r²SCAN run on AuScS2 (space group R-3m) finished: formation energy from the elements = -1.39 eV/atom
r²SCAN run on rhombohedral Sc8CN3 (space group #166) finished: formation energy from the elements = -1.22 eV/atom
r2SCAN+rVV10 run on tetragonal TaTe4 (space group #130), interstitial nitrogen finished: binding energy of a single interstitial N atom = -1.14 eV, effective volume of one added nitrogen atom = 3.6 Å^3, change in total cell magnetisation on addition of one nitrogen atom = 0.00 μB
r²SCAN run on triclinic Ga9As8N (space group #1) finished: total magnetic moment per atom = 0.00 μ_B/atom
HSE run on tetragonal TlAlTe2 (space group #140) finished: calculated Eg = 1.01 eV
r2SCAN+rVV10 run on trigonal Ti6N (space group #162) finished: formation energy from the elements = -0.62 eV/atom
r²SCAN run on rhombohedral Rb2Pt(BrO3)6 (space group #148) finished: theoretical density = 4.34 g/cc, formation energy ΔEcp relative to the most competing phases = 249 meV atom⁻¹, cohesive energy per atom = 2.62 eV/atom
r²SCAN run on orthorhombic Ni5Pd (space group #65) finished: mean atomic volume = 11.3 Å³ per atom
r2SCAN+D4 run on LuSb24As7S48 (space group Cm) finished: formation energy from the elements = -0.33 eV/atom
r²SCAN run on orthorhombic Hf3AlO (space group #63) finished: theoretical density = 11.66 g/cc, formation energy ΔEcp relative to the most competing phases = 54 meV atom⁻¹, cohesive energy per atom = 6.41 eV/atom, N(EF) = 0.47 per eV per atom
r2SCAN+U run on Ba24Mn7AlO40 (space group I-4m2) finished: mean atomic volume = 17.3 Å³ per atom
r2SCAN+rVV10 run on Cu2MgGeTe4 (space group I-42m), (001) surface finished: semilocal EA = 4.27 eV, ionization potential (semilocal DFT) = 4.76 eV
r2SCANh run on half-Heusler ZrNiSn (space group #216) finished: total magnetic moment per atom = 0.00 μ_B/atom
r2SCAN+rVV10, against HSE06's band edges run on tetragonal Hg2SiTe4 (space group #82), antimony substitutional on tellurium finished: ionization energy of the deepest defect level, measured from the nearer band edge = 0.30 eV, donor ionisation energy (EC − ED) = 0.97 eV, EA − EV = 0.30 eV
evGW0 from r2SCAN run on CaIn2Se4 (space group R-3m) finished: lowest direct quasiparticle bandgap at the evGW₀ level = 1.47 eV
r²SCAN run on monoclinic Mn6Fe2Co (space group #11) finished: theoretical density = 7.09 g/cc, formation energy ΔEcp relative to the most competing phases = 132 meV atom⁻¹, cohesive energy per atom = 3.66 eV/atom, N(EF) = 0.50 per eV per atom